Simulation summary

formula  symmetry  case  method  remark  ordinary weak-field Hall coefficient at 295 K (negative if electron-like) [×10⁻¹⁰ m³/C]
TaH2  Fm-3m  r2SCAN lattice parameters and atomic positions  r2SCAN+SOC + Boltzmann transport with a constant mean free path  the same calculation in r2SCAN missed its lab check  -1.69